DFT results

## Cu in Fm-3m, triangular Cu_15 adatom clusters on the (111) surface, unreconstructed, monolayer-high, unfaulted stacking, 6×6 supercell, one with A-type edges (square microfacets) and the other with B-type edges (triangular microfacets)
GGA-PBEsol results
remark: not checked against measurements; includes the corners and the periodic images
energy of the A-step island minus the B-step island's: 108 meV
energy of the A-step island minus the B-step island's (per atomic spacing of perimeter): 6.6 meV